First-principles data

tetragonal Cu2ZnSnSe4 (copper zinc tin selenide) in I-42m, Pd_Cu center, site fraction 1/8 by hybrid DFT (HSE06) -> calculated gap between filled and empty levels 0.000 eV
fergusonite LaNbO4, Ga_Nb center, site fraction 1/4 by DD-RSH-CAM -> calculated gap between filled and empty levels 3.807 eV, net spin moment of the cell 2 μB, largest spin moment on one atom 0.833 μB
Mg3V2O8 in Cmce, As substituting for O (site 1 of 3), 1 in 16 by PBE0 -> calculated gap between filled and empty levels 1.691 eV, net spin moment of the cell 1 μB, largest spin moment on one atom 0.409 μB
tetragonal GeS2 in I-42d, Nb_Ge center, site fraction 1/10 by evGW@r2SCAN -> calculated gap between filled and empty levels 1.930 eV
GeSi7 in Pmm2, Ga substituting for Si (site 2 of 5), 1 in 28 by DFT (LDA) -> calculated gap between filled and empty levels 0.000 eV
hexagonal SnSSe in P63mc, Se_i⁰ center, calculated in a cell of 24 atoms by DFT (LDA) -> calculated gap between filled and empty levels 0.000 eV
stannite Cu2CdSnSe4 in I-42m, Mn_Cu center, doped with 25% manganese by PBEsol+SOC (remark: doubtful: the moment doesn't fit the electron count, so bands are partly filled on this k-mesh) -> calculated gap between filled and empty levels 0.000 eV
tetragonal CaPdBN in P4/nmm, Sr_Ca center, site fraction 1/16 by DFT-PBEsol -> calculated gap between filled and empty levels 0.000 eV